[harmonic transition-state theory on rev-vdW-DF2] cyclo[CCH2CHCHCHCHCH2CH](ads) → cyclo[CCCH2CHCHCHCHCH2](ads) + H(ads) over Al/Cu-terminated θ-CuAl2(101) (remark: this method missed its lab check on barriers): log10 of the backward rate constant in s⁻¹ (300 °C, per site at unit coverages) = 5.5
[harmonic transition-state theory on RPBE//rev-vdW-DF2] the reaction hfac* + HCOOH* → Hhfac* + HCOO* on Rh(100), Hhfac: hexafluoroacetylacetone (enol), hfac: hexafluoroacetylacetonate: log10 of the backward rate constant in s⁻¹ (300 °C, per site at unit coverages) = 8.4
[harmonic transition-state theory on RPBE//rev-vdW-DF2] formation of HCO* and OH* from HCOOH* on molybdenum (110) precovered with CO at an areal density of 7.1 × 10¹⁴ cm⁻², 1.12 nm² cell (remark: the layer rearranges into a higher form than its reference, and a lower one may exist): log10 of the backward rate constant in s⁻¹ (300 °C, per site at unit coverages) = 2.4
[harmonic transition-state theory on rev-vdW-DF2] *WO(C2H5)Cl3 → *WO(C2H4)Cl3 + *H over W(110) (remark: this method missed its lab check on barriers): log10 of the backward rate constant in s⁻¹ (300 °C, per site at unit coverages) = -1.0
[harmonic transition-state theory on r²SCAN+rVV10//rev-vdW-DF2] reaction Ru(CH2CHCHCH2)(PhEt)* → Ru(cyclo[C(CHCH3)CHCHCHCHCH])(CH2CHCHCH2)* + H* on Ru(10-11), PhEt: ethylbenzene (remark: the same calculation in rev-vdW-DF2 missed its lab check on barriers; a bond is so stretched that an adsorbate may be little more than its pieces): log10 of the backward rate constant in s⁻¹ (300 °C, per site at unit coverages) = 1.9
[harmonic transition-state theory on rev-vdW-DF2] reaction SiH3CH3* → SiH2CH3* + H* on Si-terminated IrSi(011) (axes b < a < c) precovered with 8.9 CH3 per nm², 1.57 nm² cell (remark: this method missed its lab check on clean surfaces' barriers; the layer has a lower arrangement that the search missed; counts from the reactant's rearranged layer; the top may be too high, as its layer is in a higher form than the reactant's): log10 of the backward rate constant in s⁻¹ (300 °C, per site at unit coverages) = -11.6, log10 of the reaction probability per collision from the gas (300 °C, if the layer doesn't block it) = -19.8
[harmonic transition-state theory on rev-vdW-DF2] WOCl4* dissociation into WOCl3* and Cl* on the Si-terminated (112) surface of tetragonal WSi2 with 12.1 preadsorbed O atoms per nm², 1.24 nm² cell (remark: this method missed its lab check on clean surfaces' barriers; the surface itself rearranges; the layer rearranges into a higher form than its reference, and a lower one may exist; an adsorbed state may be short-lived; the barrier may be far too high, as the path may not begin at the reactant's lowest pose; may include a further rebuilding of the surface; a lower path, on which other bonds change too, may exist): log10 of the backward rate constant in s⁻¹ (300 °C, per site at unit coverages) = 5.1
[harmonic transition-state theory on r²SCAN+rVV10//rev-vdW-DF2] reaction Al(EtCp)I2* → Al(EtCp)I* + I* on Al-terminated Ni2Al3(10-11) (remark: the same calculation in rev-vdW-DF2 missed its lab check on barriers): log10 of the backward rate constant in s⁻¹ (300 °C, per site at unit coverages) = 9.1, log10 of the reaction probability per collision from the gas (300 °C) = 0.0
[harmonic transition-state theory on RPBE//rev-vdW-DF2] reaction NiCp(NO)* → Ni(cyclo[CCHCHCHCH])(NO)* + H* on Ni-terminated δ-Ni2Si(100) (axes b < a < c) precovered with 15.3 Si per nm², 1.05 nm² cell (remark: the surface itself rearranges; an adsorbed state may be short-lived; a lower path, on which other bonds change too, may exist): log10 of the backward rate constant in s⁻¹ (300 °C, per site at unit coverages) = -8.3
[harmonic transition-state theory on optB88-vdW//rev-vdW-DF2] SiH3Cl(ads) → SiH3(ads) + Cl(ads) over F-precovered (12.3 per nm²) Ru/Si-terminated RuSi(110) of the CsCl type, 0.97 nm² cell (remark: the same calculation in rev-vdW-DF2 missed its lab check on clean surfaces' barriers; the surface itself rearranges; the layer rearranges into a lower form than its reference; the layer has a lower arrangement that the search missed; the barrier may be far too high, as the path may not begin at the reactant's lowest pose; counts from the reactant's rearranged layer; the top may be too high, as its layer is in a higher form than the reactant's; may include a further rebuilding of the surface; only an estimate, as no saddle converged): log10 of the backward rate constant in s⁻¹ (300 °C, per site at unit coverages) = 4.5
[harmonic transition-state theory on r²SCAN+rVV10//rev-vdW-DF2] the reaction Si2H6* + Br* → SiH3SiH2* + HBr* on Si-terminated tetragonal MoSi2(112) precovered with 6.5 Br per nm², 1.24 nm² cell (remark: the same calculation in rev-vdW-DF2 missed its lab check on clean surfaces' barriers; the surface itself rearranges; the layer rearranges into a higher form than its reference, and a lower one may exist; the layer has a lower arrangement that the search missed; the barrier may be too high, as the path starts above the reactants' lowest state): log10 of the backward rate constant in s⁻¹ (300 °C, per site at unit coverages) = 2.2
[harmonic transition-state theory on rev-vdW-DF2] breakup of surface-bound SiCl4 into an adsorbed SiCl3 fragment and one chlorine adatom on the scandium/silicon-terminated (010) face of ScSi (c the shortest axis, b the longest) (remark: this method missed its lab check on barriers; it probably has a faster way to split; no saddle, as the path falls straight to the products; a reactant or product has no intact minimum): log10 of the backward rate constant in s⁻¹ (300 °C, per site at unit coverages) = -20.5
[harmonic transition-state theory on RPBE//rev-vdW-DF2] NH3* + Cl* → NH2* + HCl* reaction on η2-phase CuAl(001) (Al/Cu-terminated, b < c < a): log10 of the backward rate constant in s⁻¹ (300 °C, per site at unit coverages) = 8.9
[harmonic transition-state theory on rev-vdW-DF2] SiCl3OC(CH3)(CHC(CH3)(O))(a) → SiCl2OC(CH3)(CHC(CH3)(O))(a) + Cl(a) over NiSi(010) (Ni/Si-terminated, axes b < a < c) (remark: this method missed its lab check on barriers): log10 of the backward rate constant in s⁻¹ (300 °C, per site at unit coverages) = -2.9, log10 of the reaction probability per collision from the gas (300 °C) = 0.0
[harmonic transition-state theory on r²SCAN+rVV10//rev-vdW-DF2] decomposition of adsorbed SiHCl3 to adsorbed SiHCl2 and adsorbed Cl on silicon-terminated NbSi2(10-12) with 13.7 preadsorbed silicon atoms per square nanometer, 1.53 nm² cell (remark: the same calculation in rev-vdW-DF2 missed its lab check on clean surfaces' barriers; the surface itself rearranges; the layer has a lower arrangement that the search missed): log10 of the backward rate constant in s⁻¹ (300 °C, per site at unit coverages) = -5.2
[harmonic transition-state theory on r²SCAN+rVV10//rev-vdW-DF2] the reaction cyclo[C(CH3)(NCH3)N(CH3)SiH]* → SiHC(CH3)(NCH3)2* on Co(0001) (remark: the same calculation in rev-vdW-DF2 missed its lab check on barriers; its magnetic state may differ from rev-vdW-DF2's; the barrier may be far too high, as the path may not begin at the reactant's lowest pose; only an estimate, as no saddle converged): log10 of the backward rate constant in s⁻¹ (300 °C) = -2.6
[harmonic transition-state theory on rev-vdW-DF2] Ta(NH)Cl4* → TaCl4* + NH* on the N-terminated ε-TaN(10-11) surface (remark: this method missed its lab check on barriers; the saddle has no imaginary mode on a rigid slab; the barrier may be too low, as DFT didn't follow the whole path): log10 of the backward rate constant in s⁻¹ (300 °C, per site at unit coverages) = -0.5
[harmonic transition-state theory on RPBE//rev-vdW-DF2] dissociation of adsorbed SiH2I2 into adsorbed SiHI2 and H on CH2CHCH2-precovered Co/Si-terminated CoSi(100) (3.4 CH2CHCH2/nm²), 1.17 nm² cell (remark: the layer rearranges into a higher form than its reference, and a lower one may exist): log10 of the backward rate constant in s⁻¹ (300 °C, per site at unit coverages) = 10.1, log10 of the reaction probability per collision from the gas (300 °C, if the layer doesn't block it) = -10.7
[harmonic transition-state theory on rev-vdW-DF2] AlClI3(ads) → AlClI2(ads) + I(ads) on Al-terminated NiAl(100) (remark: this method missed its lab check on barriers): log10 of the backward rate constant in s⁻¹ (300 °C, per site at unit coverages) = 11.1
[harmonic transition-state theory on r²SCAN+rVV10//rev-vdW-DF2] reaction SiI3OCH(CH3)2* → CH3CH(CH3)O* + SiI3* on Si/Ti-terminated C54-TiSi2(131) (axes a < b < c) (remark: the same calculation in rev-vdW-DF2 missed its lab check on barriers; it probably has a faster way to split): log10 of the backward rate constant in s⁻¹ (300 °C, per site at unit coverages) = -1.2, log10 of the reaction probability per collision from the gas (300 °C) = 0.0
[harmonic transition-state theory on rev-vdW-DF2] reaction Al(CH3)3* → Al(CH3)2* + CH3* on Al-terminated γ-TiAl(110) precovered with 4.4 N(CH3)2 per nm², 1.37 nm² cell (remark: this method missed its lab check on clean surfaces' barriers; the layer rearranges into a higher form than its reference, and a lower one may exist; the saddle has no imaginary mode on a rigid slab): log10 of the backward rate constant in s⁻¹ (300 °C, per site at unit coverages) = 0.7
[harmonic transition-state theory on RPBE//rev-vdW-DF2] H transfer to the surface (Si3H8* → SiH3SiH2SiH2* + H*) on the Si-terminated CoSi2(111) slab with a preadsorbed Cl layer of 9.0 atoms nm⁻², 1.12 nm² cell (remark: the surface itself rearranges; the layer rearranges into a higher form than its reference, and a lower one may exist; may include a further rebuilding of the surface; a lower path may have been missed): log10 of the backward rate constant in s⁻¹ (300 °C, per site at unit coverages) = 3.1, log10 of the reaction probability per collision from the gas (300 °C, if the layer doesn't block it) = -32.8
[harmonic transition-state theory on r²SCAN+rVV10//rev-vdW-DF2] reaction Hf(CH3)2Cp2* → Hf(CH3)Cp2* + CH3* on Hf/N-terminated HfN(100) (remark: the same calculation in rev-vdW-DF2 missed its lab check on barriers): log10 of the backward rate constant in s⁻¹ (300 °C, per site at unit coverages) = -2.3, log10 of the reaction probability per collision from the gas (300 °C) = -0.1